Calculated properties

1. Cd2Sn3O8 [C2/m, monoclinic], neutral Sn on the Cd site, 26-atom host supercell: PBE0@PBE calculated widest gap in the density of states around E_F 2.038 eV, calculated energy gap between occupied and unoccupied states 2.038 eV
2. BiSb3Se4Te2 [P1, triclinic]: PBE+D3(BJ) calculated widest gap in the density of states around E_F 0.289 eV, calculated energy gap between occupied and unoccupied states 0.289 eV
3. NaLiNb2O6 [R3], neutral Li interstitial, 40-atom cell: DFT (PBE) calculated widest gap in the density of states around E_F 3.669 eV, calculated energy gap between occupied and unoccupied states 0.157 eV
4. ZrPtS2Se2, sheet: HSEsol calculated widest gap in the density of states around E_F 1.512 eV, calculated energy gap between occupied and unoccupied states 1.512 eV
5. HfZrSi2O8 [I-4m2, tetragonal], neutral vacant Si site (site 2 of 2), 48-atom host supercell: DFT (PBEsol) calculated widest gap in the density of states around E_F 4.044 eV, calculated energy gap between occupied and unoccupied states 0.064 eV
6. HgMg4S5 [Cm, monoclinic]: DFT (PBEsol) calculated widest gap in the density of states around E_F 1.287 eV, calculated energy gap between occupied and unoccupied states 1.287 eV
7. SiGe5N8 [I-4, tetragonal], S atom occupying a N lattice site (next to 2 Ge and 1 Si), with 6.25% sulfur: r2SCAN meta-GGA calculated widest gap in the density of states around E_F 1.832 eV, calculated energy gap between occupied and unoccupied states 0.000 eV
8. NaMgBO3 [C2/c, monoclinic], Si atom occupying a B lattice site, sublattice concentration 1/6: HSE06@PBE (remark: doubtful) calculated widest gap in the density of states around E_F 2.285 eV